Relaxed structures from a DFT study of interstitial H in amorphous Al-Sn-Zn oxide (Al:Sn:Zn = 1:2:4)

They can include metastable forms and reference structures, such as a clean host or a free molecule. Learned potentials proposed many of the starting structures, and made any amorphous part.

A periodic cell (Al10HO95Sn20Zn40, charge -1), relaxed in r2SCAN:
166
Lattice="12.6336 0 0 0 12.6336 0 0 0 12.6336" pbc="T T T"
O 12.539 12.269 0.029
O 2.612 11.036 0.269
O 4.632 6.531 0.502
O 5.477 9.719 0.465
Zn 8.16 0.825 0.612
O 4.785 0.177 0.712
O 2.062 1.459 0.651
O 4.778 3.643 0.684
O 10.306 6.882 0.665
O 0.883 7.729 0.744
Zn 1.785 9.302 0.888
O 11.953 2.58 0.954
O 1.145 4.541 0.997
O 7.694 5.375 1.019
Sn 6.754 3.5 1.227
Sn 9.866 8.789 1.254
Sn 1.4 12.271 1.425
Zn 4.16 1.834 1.515
Zn 4.82 8.088 1.54
Sn 4.325 10.991 1.54
Zn 10.294 3.269 1.617
O 8.47 2.61 1.724
Zn 4.26 5.177 1.847
Zn 1.29 6.219 1.771
O 7.865 12.131 1.923
Sn 1.059 2.766 1.959
O 10.429 10.56 2.07
O 3.331 9.253 2.209
O 0.69 10.507 2.159
O 8.33 8.319 2.405
Zn 7.366 6.54 2.639
O 5.96 2.078 2.679
O 2.974 2.774 2.662
O 0.525 0.843 2.763
O 3.022 12.019 2.778
O 10.229 0.814 2.896
O 6.048 4.704 2.855
O 11.246 8.355 2.951
Zn 6.484 0.231 3.09
O 5.798 7.629 3.13
Al 11.916 10.066 3.15
O 5.604 11.013 3.155
Sn 9.232 11.702 3.304
O 10.399 3.66 3.594
O 3.462 5.462 3.603
O 1.221 6.77 3.589
Al 11.74 0.538 3.729
O 0.743 3.674 3.736
Zn 6.636 9.338 3.716
Zn 8.969 2.159 3.774
Zn 2.193 9.803 3.752
Al 6.03 3.33 3.981
Zn 9.289 8.353 4.149
O 11.372 11.488 4.223
O 8.425 10.184 4.422
Zn 4.219 11.929 4.379
O 8.136 0.404 4.535
Sn 2.804 3.548 4.461
Zn 9.526 5.23 4.466
Zn 5.165 6.32 4.501
O 8.297 6.652 4.489
O 0.402 9.458 4.536
O 7.685 3.439 4.612
Sn 12.289 7.419 4.612
Al 11.889 3.605 4.7
Al 2.387 6.409 4.942
O 11.868 1.679 5.012
O 5.437 0.53 5.112
O 4.711 3.225 5.082
O 11.391 5.458 5.147
O 3.463 10.403 5.251
O 3.756 7.412 5.453
O 10.688 8.155 5.48
O 2.355 1.871 5.552
O 6.257 8.608 5.706
O 2.399 4.883 5.828
Al 7.018 0.421 5.923
O 6.215 5.506 5.982
Zn 12.114 10.748 6.028
O 1.093 7.151 6.062
Zn 4.272 1.652 6.289
O 12.506 3.564 6.404
Sn 4.404 9.009 6.436
Zn 8.278 10.351 6.45
O 0.784 12.117 6.541
Sn 0.588 1.519 6.569
Sn 7.677 3.902 6.596
Sn 7.386 7.042 6.585
O 9.723 3.25 6.664
O 7.227 1.911 6.814
O 10.317 10.495 6.931
Zn 2.414 11.193 6.882
O 8.773 5.571 6.953
O 7.002 11.661 6.957
O 8.544 8.549 7.243
Sn 11.017 4.742 7.328
Zn 1.803 4.166 7.446
Sn 10.559 8.51 7.434
H 9.532 0.051 7.505
Al 1.317 8.142 7.465
O 12.56 9.24 7.494
O 2.657 9.291 7.466
O 3.781 12.407 7.578
Zn 9.9 1.613 7.698
O 11.119 6.645 7.91
O 11.857 1.463 8.093
O 4.599 2.313 8.136
O 1.761 2.206 8.185
O 5.294 9.609 8.179
O 6.669 4.024 8.391
Zn 5.572 11.596 8.369
O 0.25 4.762 8.544
Zn 4.704 4.303 8.577
O 6.589 7.053 8.557
Zn 10.264 11.574 8.551
Zn 6.721 2.041 8.697
O 2.992 4.988 8.766
Sn 3.295 1.077 9.063
O 1.373 7.453 9.065
O 8.738 1.812 9.347
Zn 0.041 3.003 9.347
O 10.382 4.341 9.287
Al 5.878 8.454 9.395
Zn 12.614 9.633 9.413
O 10.738 8.742 9.451
O 6.41 0.4 9.607
Zn 7.119 5.489 9.65
Zn 12.482 0.505 9.701
Zn 10.786 6.296 9.794
O 11.804 11.392 9.811
Sn 1.45 5.596 9.97
O 9.08 11.002 9.96
O 1.716 0.518 10.294
O 4.141 11.988 10.281
Zn 8.309 0.07 10.413
O 4.546 7.96 10.444
Zn 2.602 8.327 10.365
O 7.016 9.224 10.512
O 5.287 5.184 10.598
O 11.561 2.086 10.692
Sn 9.66 2.986 10.668
O 9.079 7.032 10.698
Sn 9.178 9.131 10.664
O 1.367 9.78 10.759
O 4.047 1.983 10.875
O 1.208 3.706 10.893
O 8.119 4.415 10.985
O 12.279 6.019 11.04
Zn 2.429 11.38 10.957
O 2.588 6.471 11.321
Sn 5.456 0.442 11.436
Zn 5.183 3.486 11.404
Al 4.337 6.461 11.406
Zn 2.1 2.142 11.507
Zn 11.953 10.777 11.708
O 9.44 1.206 11.896
O 7.006 11.847 11.888
O 10.994 9.186 12.114
Al 6.866 10.104 12.1
O 6.602 2.096 12.191
Zn 12.41 4.264 12.205
O 10.355 4.176 12.339
Sn 9.044 5.724 12.251
Zn 12.041 7.462 12.272
Zn 11.348 1.105 12.434
O 8.456 9.453 12.546

A periodic cell (Al10HO95Sn20Zn40, charge -1), relaxed in HSE06:
166
Lattice="12.6336 0 0 0 12.6336 0 0 0 12.6336" pbc="T T T"
O 12.503 12.282 0.041
O 2.587 11.054 0.266
O 5.458 9.736 0.437
O 4.635 6.532 0.479
Zn 8.156 0.865 0.625
O 4.755 0.178 0.707
O 2.028 1.458 0.656
O 4.796 3.65 0.705
O 10.28 6.9 0.667
O 0.87 7.728 0.732
Zn 1.77 9.303 0.883
O 11.938 2.602 0.988
O 1.143 4.529 1.012
O 7.691 5.371 1.011
Sn 6.758 3.506 1.256
Sn 9.838 8.797 1.253
Sn 1.377 12.271 1.415
Zn 4.172 1.847 1.529
Zn 4.824 8.1 1.508
Sn 4.305 10.993 1.521
O 8.471 2.635 1.742
Zn 10.293 3.313 1.657
Zn 4.285 5.198 1.848
Zn 1.262 6.222 1.767
O 7.886 12.154 1.926
Sn 1.05 2.759 1.968
O 0.666 10.512 2.14
O 10.413 10.553 2.07
O 3.328 9.258 2.177
O 8.319 8.34 2.407
Zn 7.375 6.55 2.641
O 5.961 2.079 2.687
O 2.953 2.747 2.675
O 0.516 0.835 2.759
O 2.99 11.967 2.787
O 10.229 0.815 2.924
O 6.061 4.697 2.863
O 11.231 8.358 2.959
Zn 6.5 0.229 3.097
O 5.788 7.622 3.104
Al 11.906 10.065 3.142
O 5.597 11.017 3.119
Sn 9.237 11.711 3.303
O 10.392 3.676 3.636
O 3.455 5.452 3.597
O 1.203 6.752 3.59
Al 11.743 0.534 3.739
O 0.737 3.659 3.741
Zn 6.642 9.331 3.69
Zn 2.194 9.878 3.719
Zn 8.976 2.168 3.797
Al 6.021 3.328 3.992
Zn 9.31 8.372 4.148
O 11.364 11.483 4.216
O 8.435 10.199 4.41
Zn 4.241 11.907 4.368
O 8.131 0.397 4.537
Sn 2.793 3.546 4.457
Zn 5.156 6.33 4.5
O 8.299 6.686 4.479
O 0.406 9.466 4.516
O 7.666 3.421 4.63
Zn 9.541 5.265 4.576
Sn 12.303 7.439 4.613
Al 11.892 3.603 4.715
Al 2.381 6.402 4.932
O 11.885 1.668 5.024
O 5.436 0.522 5.122
O 4.692 3.222 5.074
O 11.419 5.46 5.179
O 3.477 10.396 5.258
O 3.747 7.399 5.458
O 10.713 8.154 5.486
O 2.348 1.884 5.563
O 6.239 8.588 5.691
O 2.383 4.878 5.814
Al 7.019 0.419 5.925
O 6.226 5.504 5.968
O 1.097 7.163 6.047
Zn 12.113 10.744 6.026
Zn 4.266 1.655 6.291
O 12.505 3.546 6.417
Sn 4.399 8.993 6.425
Zn 8.291 10.353 6.435
Sn 7.392 7.036 6.547
O 0.79 12.114 6.537
Sn 0.596 1.509 6.575
Sn 7.681 3.891 6.595
O 9.729 3.254 6.686
O 7.236 1.904 6.816
O 8.786 5.558 6.856
O 10.322 10.483 6.944
Zn 2.424 11.19 6.885
O 7.011 11.661 6.959
O 8.556 8.533 7.193
Sn 11.038 4.731 7.334
Zn 1.803 4.16 7.442
Sn 10.56 8.501 7.434
H 9.53 0.042 7.535
Al 1.32 8.139 7.455
O 12.558 9.224 7.502
O 2.663 9.28 7.457
O 3.778 12.407 7.599
Zn 9.915 1.616 7.721
O 11.079 6.632 7.914
O 11.876 1.456 8.098
O 4.602 2.303 8.146
O 1.77 2.189 8.185
O 5.295 9.59 8.159
O 6.684 4.022 8.373
Zn 5.572 11.593 8.364
O 0.247 4.762 8.543
O 6.631 7.048 8.534
Zn 4.703 4.285 8.582
Zn 10.257 11.542 8.576
Zn 6.743 2.032 8.696
O 2.985 4.965 8.769
O 1.389 7.419 9.033
Sn 3.305 1.075 9.074
Zn 0.05 3.002 9.346
O 10.387 4.329 9.283
O 8.749 1.819 9.367
Al 5.904 8.44 9.365
O 10.712 8.756 9.441
Zn 12.625 9.633 9.424
O 6.411 0.407 9.626
Zn 7.118 5.476 9.643
Zn 12.495 0.504 9.706
Zn 10.787 6.274 9.797
O 11.815 11.391 9.819
Sn 1.454 5.59 9.962
O 9.114 11.008 10.036
O 1.729 0.527 10.293
Zn 2.643 8.308 10.296
O 4.145 12.009 10.286
Zn 8.305 0.079 10.437
O 4.583 7.932 10.413
O 7.03 9.229 10.484
O 5.291 5.162 10.587
O 11.563 2.095 10.696
Sn 9.67 2.992 10.674
O 9.092 7.029 10.719
Sn 9.172 9.118 10.674
O 1.435 9.759 10.695
O 4.053 1.984 10.881
O 1.21 3.713 10.893
Zn 2.432 11.377 10.948
O 8.14 4.418 10.982
O 12.29 6.03 11.036
O 2.606 6.467 11.289
Sn 5.452 0.444 11.444
Zn 5.188 3.481 11.432
Al 4.348 6.45 11.385
Zn 2.105 2.143 11.51
Zn 11.819 10.84 11.717
O 9.438 1.238 11.906
O 6.985 11.845 11.889
O 10.957 9.197 12.117
Al 6.854 10.104 12.077
O 6.594 2.09 12.228
Zn 12.42 4.276 12.209
O 10.357 4.191 12.343
Sn 9.042 5.721 12.256
Zn 12.02 7.47 12.273
Zn 11.345 1.15 12.455
O 8.426 9.428 12.54

A periodic cell (Al10O95Sn20Zn40), relaxed in r2SCAN:
165
Lattice="12.6336 0 0 0 12.6336 0 0 0 12.6336" pbc="T T T"
O 12.528 12.318 0.063
O 2.629 11.092 0.271
O 5.501 9.753 0.437
O 4.658 6.537 0.495
Zn 8.17 0.848 0.558
O 10.305 6.885 0.641
O 4.808 0.201 0.71
O 2.079 1.501 0.667
O 4.75 3.657 0.671
O 0.89 7.751 0.743
Zn 1.799 9.332 0.812
O 11.969 2.624 0.901
O 1.16 4.578 1.034
O 7.689 5.379 0.973
Sn 6.731 3.515 1.21
Sn 9.857 8.789 1.228
Sn 1.409 12.303 1.424
Zn 4.123 1.858 1.501
Zn 4.837 8.109 1.515
Sn 4.336 11.008 1.522
Zn 10.284 3.252 1.564
O 8.453 2.625 1.695
Zn 4.239 5.197 1.846
Zn 1.303 6.265 1.791
O 7.872 12.138 1.857
Sn 1.047 2.795 1.977
O 10.425 10.559 2.029
O 0.692 10.524 2.122
O 3.343 9.268 2.16
O 8.329 8.317 2.388
Zn 7.365 6.544 2.616
O 5.93 2.082 2.655
O 2.952 2.771 2.704
O 10.205 0.833 2.83
O 0.52 0.872 2.758
O 6.031 4.714 2.834
O 3.019 12.002 2.795
O 11.236 8.366 2.95
Zn 6.492 0.247 3.011
O 5.806 7.64 3.116
Al 11.914 10.084 3.105
O 5.627 11.039 3.133
Sn 9.224 11.709 3.253
O 10.397 3.672 3.549
O 3.45 5.472 3.617
O 1.212 6.778 3.608
Al 11.708 0.548 3.669
Zn 8.936 2.175 3.724
Zn 6.65 9.348 3.694
Zn 2.199 9.886 3.691
O 0.702 3.67 3.77
Al 5.974 3.328 3.956
Zn 9.307 8.368 4.132
O 11.343 11.503 4.17
Zn 9.555 5.23 4.354
O 8.435 10.199 4.399
Zn 4.261 11.93 4.37
O 8.116 0.414 4.484
Sn 2.762 3.564 4.491
Zn 5.159 6.338 4.481
O 8.348 6.646 4.488
O 0.407 9.498 4.501
O 7.63 3.427 4.576
Sn 12.302 7.484 4.612
Al 11.843 3.577 4.728
O 11.792 1.672 4.97
Al 2.378 6.424 4.961
O 5.419 0.561 5.147
O 4.678 3.233 5.091
O 11.383 5.446 5.194
O 3.496 10.398 5.222
O 3.768 7.394 5.485
O 10.705 8.223 5.49
O 2.265 1.956 5.672
O 6.276 8.629 5.688
O 2.326 4.899 5.845
Al 7.02 0.462 5.892
O 6.242 5.549 5.95
Zn 12.105 10.765 5.968
O 1.086 7.197 6.064
Zn 4.189 1.631 6.28
Sn 4.419 9.014 6.42
Zn 8.285 10.403 6.426
O 0.829 12.085 6.388
O 9.698 3.367 6.516
O 12.394 3.46 6.489
Sn 7.629 3.97 6.532
Sn 0.439 1.422 6.555
Sn 7.408 7.092 6.585
O 7.364 1.92 6.812
Zn 2.433 11.189 6.835
O 10.312 10.64 6.939
O 7.065 11.742 6.981
O 8.716 5.606 7.091
O 8.563 8.618 7.232
Sn 10.963 4.848 7.27
Zn 1.697 4.087 7.418
Sn 10.571 8.609 7.44
Al 1.321 8.195 7.454
O 2.678 9.315 7.456
O 12.567 9.301 7.501
Zn 9.844 1.842 7.646
O 3.749 12.419 7.579
O 11.451 0.81 7.846
O 11.08 6.72 7.914
O 4.472 2.322 8.117
O 5.314 9.646 8.153
O 1.423 2.049 8.281
O 6.602 4.009 8.332
Zn 5.566 11.629 8.346
O 0.237 4.86 8.51
O 6.593 7.094 8.531
Zn 6.679 2.057 8.639
Zn 4.66 4.304 8.565
Zn 10.587 11.593 8.584
O 2.92 4.884 8.741
Sn 3.241 1.058 9.082
O 1.39 7.52 9.064
O 10.445 4.282 9.229
O 8.764 1.769 9.259
Al 5.921 8.507 9.373
O 10.781 8.806 9.45
Zn 12.597 3.209 9.459
Zn 0.073 9.565 9.482
O 6.393 0.448 9.579
Zn 12.565 0.577 9.603
Zn 7.109 5.496 9.565
Zn 10.794 6.327 9.782
Sn 1.467 5.651 9.942
O 9.241 11.092 9.911
O 12.044 11.389 9.87
Zn 8.288 0.054 10.331
O 4.154 12.002 10.268
O 1.74 0.531 10.377
O 4.623 7.985 10.45
Zn 2.693 8.348 10.354
O 11.546 2.036 10.535
O 7.073 9.32 10.453
Sn 9.636 2.981 10.621
O 5.294 5.195 10.556
Sn 9.219 9.202 10.642
O 9.112 7.079 10.677
O 1.454 9.733 10.845
O 4.039 2.007 10.866
O 1.196 3.77 10.931
O 8.141 4.441 10.887
O 12.29 6.06 11.021
Zn 2.445 11.38 10.963
O 2.638 6.491 11.28
Sn 5.452 0.478 11.424
Zn 5.165 3.514 11.39
Al 4.384 6.478 11.397
Zn 2.105 2.198 11.525
Zn 11.967 10.818 11.747
O 7.031 11.894 11.835
O 9.457 1.272 11.856
O 11.008 9.213 12.106
Al 6.885 10.15 12.073
O 6.604 2.136 12.161
Sn 9.041 5.738 12.204
O 10.358 4.186 12.27
Zn 12.422 4.366 12.255
Zn 12.051 7.494 12.269
Zn 11.378 1.151 12.365
O 8.471 9.494 12.516

A periodic cell (Al10HO95Sn20Zn40, charge +1), relaxed in r2SCAN:
166
Lattice="12.6336 0 0 0 12.6336 0 0 0 12.6336" pbc="T T T"
O 12.403 12.264 0.01
O 2.591 11.135 0.246
Zn 1.917 9.223 0.357
Al 7.238 10.715 0.442
Zn 8.127 0.922 0.547
O 4.738 6.577 0.467
O 2.023 1.505 0.638
O 4.798 0.196 0.743
O 4.729 3.687 0.689
O 10.323 6.842 0.659
O 5.676 9.927 0.663
O 0.856 7.787 0.788
O 11.954 2.648 0.925
O 1.194 4.564 1.039
O 7.728 5.347 0.997
H 12.325 10.65 1.113
Sn 6.725 3.527 1.219
Sn 9.854 8.721 1.249
Sn 1.354 12.327 1.341
Zn 4.132 1.892 1.481
Zn 10.258 3.286 1.546
Zn 4.961 8.17 1.454
Sn 4.232 11.013 1.563
O 8.441 2.571 1.703
Zn 4.259 5.265 1.825
Zn 1.303 6.272 1.767
O 0.333 10.516 1.837
O 7.815 11.868 1.776
Sn 1.027 2.785 1.989
O 3.299 9.207 2.016
O 10.354 10.491 2.121
O 8.306 8.318 2.405
Zn 7.358 6.549 2.62
O 0.429 0.817 2.702
O 5.937 2.072 2.652
O 2.915 2.643 2.734
O 6.045 4.714 2.838
O 2.833 11.877 2.81
O 10.121 0.709 2.904
Zn 6.384 0.217 3.046
O 11.192 8.286 2.963
O 5.779 7.63 3.119
Al 11.856 9.99 3.188
O 5.519 11.065 3.2
Sn 9.151 11.613 3.323
O 10.388 3.624 3.546
O 3.448 5.426 3.595
O 1.19 6.686 3.607
Al 11.674 0.47 3.695
Zn 8.922 2.13 3.719
Zn 2.333 9.602 3.689
O 0.696 3.639 3.783
Zn 6.553 9.33 3.792
Al 5.985 3.328 3.958
Zn 9.291 8.344 4.177
O 11.35 11.42 4.245
O 0.517 9.421 4.328
O 7.958 0.338 4.401
Zn 9.517 5.168 4.352
Zn 4.093 11.93 4.404
Sn 2.769 3.531 4.48
Zn 5.143 6.301 4.476
O 8.351 6.624 4.482
O 8.362 10.146 4.463
O 7.654 3.393 4.559
Sn 12.287 7.414 4.6
Al 11.833 3.537 4.731
O 11.799 1.631 4.965
Al 2.362 6.377 4.951
O 5.32 0.52 5.145
O 4.684 3.211 5.082
O 11.353 5.432 5.187
O 3.475 10.314 5.225
O 3.735 7.389 5.425
O 10.782 8.338 5.479
O 2.274 1.933 5.673
O 6.248 8.556 5.693
O 2.339 4.864 5.84
Al 6.923 0.397 5.878
O 6.252 5.471 5.91
O 1.075 7.171 6.053
Zn 12.066 10.788 6.059
Zn 4.186 1.64 6.3
Sn 4.406 8.96 6.438
O 0.849 12.066 6.354
Sn 0.465 1.405 6.549
O 9.697 3.282 6.525
O 12.377 3.444 6.495
Sn 7.635 3.887 6.532
Sn 7.424 7.009 6.528
Zn 8.214 10.348 6.518
O 7.297 1.857 6.777
Zn 2.424 11.149 6.86
O 8.756 5.529 7.02
O 10.236 10.651 7.041
O 6.997 11.699 6.986
O 8.591 8.533 7.106
Sn 10.925 4.833 7.261
Zn 1.699 4.099 7.428
Al 1.276 8.195 7.424
Sn 10.57 8.606 7.462
O 2.674 9.268 7.496
O 12.549 9.318 7.473
O 3.732 12.381 7.607
Zn 9.913 1.789 7.665
O 11.504 0.763 7.842
O 11.067 6.713 7.912
O 4.493 2.304 8.134
O 5.291 9.597 8.136
O 1.434 2.031 8.29
O 6.631 3.951 8.331
O 6.62 7.003 8.449
Zn 5.555 11.565 8.42
O 0.26 4.885 8.515
Zn 6.703 1.991 8.639
Zn 4.68 4.294 8.571
Zn 10.721 11.545 8.643
O 2.943 4.918 8.725
Sn 3.256 1.048 9.086
O 1.337 7.57 9.063
O 8.798 1.742 9.249
O 10.467 4.287 9.23
Al 6.113 8.499 9.282
Zn 12.602 3.247 9.469
Zn 7.134 5.454 9.543
O 10.781 8.838 9.477
O 6.469 0.394 9.627
Zn 0.015 0.587 9.569
Zn 0.166 9.406 9.617
O 12.321 11.316 9.743
Zn 10.819 6.343 9.791
Sn 1.497 5.686 9.948
O 7.423 9.435 9.905
Zn 2.939 8.35 10.083
O 4.194 11.996 10.269
Zn 8.374 0.052 10.374
O 1.784 0.547 10.412
O 4.839 7.995 10.422
O 9.679 11.25 10.372
O 11.575 2.018 10.502
O 5.332 5.178 10.538
Sn 9.656 2.982 10.605
O 9.146 7.072 10.72
Sn 9.185 9.213 10.691
O 4.069 2.001 10.88
O 1.217 3.808 10.934
O 8.157 4.42 10.883
O 1.712 9.6 10.894
Zn 2.442 11.377 10.913
O 12.323 6.092 11.03
O 2.742 6.571 11.193
Sn 5.468 0.472 11.436
Zn 5.167 3.524 11.402
Al 4.485 6.512 11.363
Zn 2.137 2.243 11.513
Zn 11.432 11.075 11.483
O 9.484 1.34 11.89
O 7.16 12.074 11.953
O 6.585 2.173 12.193
Sn 9.052 5.718 12.2
O 10.99 9.244 12.155
O 10.386 4.188 12.26
Zn 12.445 4.402 12.266
Zn 12.038 7.523 12.278
Zn 11.406 1.218 12.358
O 8.442 9.535 12.584

A periodic cell (Al10HO95Sn20Zn40, charge +1), relaxed in HSE06:
166
Lattice="12.6336 0 0 0 12.6336 0 0 0 12.6336" pbc="T T T"
O 12.381 12.264 0.029
Zn 1.914 9.222 0.34
O 2.573 11.154 0.255
O 4.736 6.587 0.44
Al 7.238 10.731 0.445
Zn 8.128 0.943 0.542
O 1.994 1.507 0.648
O 4.778 0.203 0.734
O 4.751 3.693 0.706
O 10.293 6.854 0.675
O 5.673 9.953 0.654
O 0.845 7.789 0.778
O 11.943 2.648 0.942
O 7.727 5.337 0.988
O 1.171 4.557 1.056
H 12.296 10.715 1.136
Sn 6.734 3.525 1.242
Sn 9.836 8.734 1.245
Sn 1.341 12.333 1.345
Zn 4.965 8.183 1.428
Zn 4.141 1.907 1.499
Sn 4.224 11.025 1.549
Zn 10.26 3.303 1.571
O 8.443 2.578 1.716
Zn 4.291 5.284 1.822
Zn 1.273 6.276 1.763
O 0.311 10.54 1.84
O 7.825 11.875 1.779
Sn 1.012 2.783 1.996
O 3.303 9.222 1.983
O 10.344 10.49 2.126
O 8.296 8.343 2.399
Zn 7.371 6.559 2.619
O 0.423 0.814 2.706
O 5.937 2.073 2.659
O 2.894 2.636 2.738
O 6.06 4.706 2.842
O 2.82 11.85 2.812
O 10.122 0.702 2.933
O 11.178 8.292 2.973
Zn 6.397 0.216 3.052
O 5.775 7.623 3.093
Al 11.848 9.991 3.186
O 5.511 11.072 3.178
Sn 9.151 11.616 3.321
O 10.388 3.628 3.573
O 3.445 5.426 3.583
O 1.17 6.669 3.608
Al 11.678 0.464 3.709
Zn 8.928 2.136 3.737
Zn 2.335 9.666 3.661
O 0.69 3.624 3.788
Zn 6.566 9.316 3.776
Al 5.98 3.328 3.966
Zn 9.309 8.354 4.172
O 11.349 11.414 4.247
O 0.523 9.416 4.3
O 7.954 0.33 4.405
Zn 9.54 5.186 4.417
Zn 4.115 11.914 4.402
Sn 2.759 3.533 4.471
Zn 5.139 6.309 4.474
O 8.358 6.642 4.465
O 8.373 10.156 4.455
O 7.639 3.379 4.575
Sn 12.305 7.441 4.599
Al 11.834 3.531 4.748
Al 2.364 6.379 4.931
O 11.812 1.621 4.979
O 4.665 3.213 5.067
O 5.315 0.519 5.161
O 11.37 5.422 5.218
O 3.485 10.308 5.232
O 3.733 7.381 5.43
O 10.804 8.331 5.487
O 2.266 1.956 5.688
O 6.236 8.535 5.678
O 2.334 4.87 5.815
Al 6.921 0.399 5.88
O 6.268 5.468 5.893
O 1.084 7.181 6.04
Zn 12.053 10.802 6.072
Zn 4.18 1.657 6.303
Sn 4.406 8.947 6.428
O 0.855 12.066 6.358
O 9.7 3.28 6.542
O 12.379 3.43 6.512
Sn 7.636 3.881 6.53
Sn 7.429 7.003 6.504
Zn 8.23 10.35 6.509
Sn 0.472 1.397 6.556
O 7.297 1.856 6.774
O 8.765 5.52 6.949
Zn 2.431 11.142 6.863
O 7.006 11.702 6.984
O 8.602 8.519 7.066
O 10.242 10.634 7.052
Sn 10.926 4.826 7.267
Zn 1.666 4.143 7.401
Al 1.28 8.191 7.417
Sn 10.57 8.592 7.461
O 2.683 9.253 7.492
O 12.55 9.307 7.474
O 3.728 12.371 7.634
Zn 9.933 1.787 7.677
O 11.513 0.745 7.839
O 11.041 6.703 7.915
O 4.475 2.297 8.147
O 5.299 9.578 8.116
O 1.421 1.992 8.302
O 6.63 3.948 8.312
O 6.646 6.991 8.427
Zn 5.562 11.56 8.414
O 0.236 4.882 8.528
Zn 6.731 1.988 8.639
Zn 4.657 4.279 8.579
O 2.914 4.918 8.713
Zn 10.717 11.511 8.667
Sn 3.267 1.035 9.1
O 1.334 7.559 9.051
O 10.44 4.295 9.219
O 8.812 1.754 9.258
Al 6.128 8.48 9.258
Zn 0.028 3.213 9.456
Zn 7.126 5.435 9.535
O 10.762 8.858 9.464
O 6.471 0.406 9.643
Zn 0.026 0.571 9.559
Zn 0.178 9.406 9.604
Zn 10.815 6.314 9.792
O 12.318 11.307 9.765
Sn 1.487 5.684 9.944
O 7.437 9.403 9.893
Zn 2.945 8.336 10.056
O 4.205 12.011 10.282
Zn 8.38 0.07 10.392
O 1.799 0.546 10.413
O 4.851 7.974 10.39
O 9.664 11.244 10.383
O 11.58 2.03 10.493
O 5.317 5.158 10.521
Sn 9.67 2.994 10.603
O 9.167 7.072 10.748
Sn 9.184 9.206 10.696
O 4.078 1.999 10.886
O 1.231 3.811 10.935
O 8.173 4.426 10.882
O 1.739 9.596 10.883
Zn 2.459 11.378 10.924
O 12.329 6.093 11.031
O 2.748 6.564 11.165
Al 4.486 6.505 11.34
Sn 5.47 0.482 11.442
Zn 5.173 3.522 11.428
Zn 2.148 2.235 11.521
Zn 11.417 11.07 11.496
O 9.485 1.363 11.884
O 7.154 12.092 11.966
O 6.582 2.177 12.22
Sn 9.051 5.714 12.206
O 10.962 9.237 12.154
O 10.386 4.198 12.261
Zn 12.452 4.396 12.261
Zn 12.011 7.514 12.292
Zn 11.411 1.235 12.353
O 8.434 9.548 12.579
